{"formula": "Ir2Al8Ge", "sg": "C2/m", "xc": "r2SCAN meta-GGA", "absorption of a small sphere in water (400 to 700 nm) [μm²/μm³]": 7.6, "absorption of a small sphere in water (700 to 1350 nm) [μm²/μm³]": 4.1}